First-principles data

Q: What does HSE06 hybrid DFT give for an Y_{Pd}[0] center in Y3Pd3Ag2 (P6_3/mcm) (32-atom cell)?
A: The D(E) averaged from about 0.4 eV below to about 0.4 eV above EF is 0.513 states/eV per atom.